Calculated properties

According to B2GP-PLYP-D3(BJ)//ωB97X-D3(BJ), the dissociative attachment process e + TiF3 → F⁻ + TiF2 in the gas phase (remark: not checked against measurements) has a thermochemical onset at 0 K of 2.96 eV.
At the r2SCAN-D4//ωB97X-D3(BJ) level, the gas-phase dissociative ionization e⁻ + MoCp2Br2 → MoCpBr2 + Cp⁺ + 2 e⁻ (remark: not checked against measurements) shows a thermochemical onset at 0 K of 10.59 eV.
According to PBE0-D3(BJ)//ωB97X-D3(BJ), electron-impact ion-pair formation from gas-phase TiCl4(OH2) producing TiCl4⁻ and H2O⁺ (remark: not checked against measurements) has a thermochemical onset at 0 K of 9.87 eV.
At the ωB97M-V//ωB97X-D3(BJ) level, the gas-phase dissociative electron attachment e⁻ + ZnH(OMe) → ZnH⁻ + OCH3 (remark: not checked against measurements) shows a thermochemical onset at 0 K of 2.82 eV.
At the PBE0-D3(BJ)//ωB97X-D3(BJ) level, the gas-phase dissociative electron attachment e⁻ + SiOF2 → SiF2 + O⁻ (remark: not checked against measurements) shows a thermochemical onset at 0 K of 3.75 eV.
According to r2SCAN-D4//ωB97X-D3(BJ), the gas-phase dissociative electron attachment e⁻ + B(tBu)Cl2 → B(tBu)Cl⁻ + Cl (remark: not checked against measurements) has a thermochemical onset at 0 K of 4.61 eV.
According to B2GP-PLYP-D3(BJ)//ωB97X-D3(BJ), the gas-phase dissociative ionization e⁻ + TaCl5(NMe3) → TaCl4(NMe3)⁺ + Cl + 2 e⁻ (remark: not checked against measurements) has a thermochemical onset at 0 K of 10.00 eV.
According to B2GP-PLYP-D3(BJ)//ωB97X-D3(BJ), electron-impact ion-pair formation from gas-phase HOCO yielding CO⁺ and OH⁻ (parent molecule: hydroxyformyl radical) (remark: not checked against measurements) has a thermochemical onset at 0 K of 13.35 eV.
According to r2SCAN-D4//ωB97X-D3(BJ), the gas-phase dissociative ionization e⁻ + RuO2I → RuOI + O⁺ + 2 e⁻ (remark: not checked against measurements; a ground state's spin is unsure) has a thermochemical onset at 0 K of 19.07 eV.
According to B2GP-PLYP-D3(BJ)//ωB97X-D3(BJ), the gas-phase dissociative ionization e⁻ + GeMe(CF3) → GeMe + CF3⁺ + 2 e⁻ (remark: not checked against measurements) has a thermochemical onset at 0 K of 11.83 eV.
According to PBE0-D3(BJ)//ωB97X-D3(BJ), the gas-phase electron-impact dissociative ionization e + YOCl → YCl⁺ + O + 2e (remark: not checked against measurements) has a thermochemical onset at 0 K of 13.03 eV.
At the CCSD(T)//ωB97X-D3(BJ) level, the gas-phase electron-impact dissociative ionization e + TiF2(NH2) → TiF(NH2)⁺ + F + 2e (remark: not checked against measurements) shows a thermochemical onset at 0 K of 13.68 eV.